Simulation summary

According to PBEsol, YCoIn (space group C2/m) has an E_f of -0.34 eV per atom.
At the PBEsol level, Ni3AuCu2In2 (space group Amm2) shows an E_f of -0.07 eV per atom.
According to PET-OMat-S (machine-learned potential), Fe2Co2Ni5Au3 (space group Cm) has an E_f of 0.06 eV per atom.
According to MACE-MPA-0 (machine-learned potential), MgAl2PbO6 (space group R3) has an E_f of -2.38 eV per atom.
At the PBEsol level, In3PAs2 (space group I-4m2) shows an E_f of -0.19 eV per atom.
According to PBEsol, Pb2Ti2O5 (space group P4/mmm) has an E_f of -2.11 eV per atom.
According to r2SCAN, GdY3Ga4O12 (space group Pm) has an E_f of -2.99 eV per atom.
According to HSE06, Na2YAsO4 (space group P2/m) (remark: doubtful: it includes the strain energy of another functional's geometry) has an E_f of -1.99 eV per atom.
According to SCAN, Ag2AuAl (space group P4/mmm) (remark: doubtful: it includes the strain energy of another functional's geometry) has an E_f of -0.11 eV per atom.
According to LDA, Ta2MoSi2C5 (space group P3m1) (P3m1 configuration, 36% heteroatomic pairs) (remark: doubtful: it includes the strain energy of another functional's geometry) has an E_f of 0.16 eV per atom.
At the rMS-RPBEl level, Sn3SSe2Te3 (space group P3m1) (remark: doubtful: it includes the strain energy of another functional's geometry) shows an E_f of -0.14 eV per atom.
At the rVV10 level, C4H10Br2AuN10 (space group P-1) shows an E_f of -0.03 eV per atom.
According to r²SCAN+D3(BJ), AlInCl6 (space group C2/c) (remark: doubtful: it includes the strain energy of another functional's geometry) has an E_f of -1.62 eV per atom.
According to HSE06, Au4CuSn4 (space group I-42m) has an E_f of -0.03 eV per atom.
At the r2SCAN level, Mg6RhPt5 (space group Cmmm) shows an E_f of -0.87 eV per atom.
According to LDA, Mg2Sc2O5 (space group P63/mmc) (remark: doubtful: it includes the strain energy of another functional's geometry) has an E_f of -3.39 eV per atom.